DFT results

PBEsol run on tetragonal CaLa2Zn (space group P4mm) finished: Debye temperature derived from elastic moduli = 207.7 K
MACE-MPA-0 (machine-learned potential) run on triclinic Hf4Pt4Zn3Hg (space group P-1) finished: Debye temperature derived from elastic moduli = 252.5 K
PET-OMAD-S (machine-learned potential) run on orthorhombic Ga3PAs2 (space group Imm2) finished: Debye temperature derived from elastic moduli = 332.8 K
PET-OMat-S (machine-learned potential) run on tetragonal CrFe2ScN (space group P4/mmm) finished: Debye temperature derived from elastic moduli = 493.0 K
PBEsol run on orthorhombic ScTaN2O (space group Fmm2) finished: Debye temperature derived from elastic moduli = 374.9 K
PBEsol run on monoclinic HfZrO4 (space group P21/m) finished: Debye temperature derived from elastic moduli = 463.5 K
PBEsol run on tetragonal TiRuAuSn (space group I-4m2) finished: Debye temperature derived from elastic moduli = 257.0 K
r2SCAN run on GaSc4N5 (space group I4/m) finished: Debye temperature derived from elastic moduli = 814.8 K